Calculated properties

formula & system & method & smallest bond length between H of the adsorbate and Ru of the surface [Å] \\
\hline
atomic hydrogen adsorbed on ruthenium (0001) with CO preadsorbed at 7.5 per nm² & 1.59 nm² surface supercell & rev-vdW-DF2 & 1.85 \\